Computed values

Q: What does HSE06 give for the (100) Sr₂PtIrO₆ surface (C2/m) (top layer Sr, then O, from the bulk band edges)?
A: The ionization energy is 2.47 eV.

Task: estimate the r2SCAN result for a (100)-oriented surface of BaCuO₂(O₂) (P1̄) (top layer O, then O and O, from the bulk band edges).
Answer: ionization energy 5.09 eV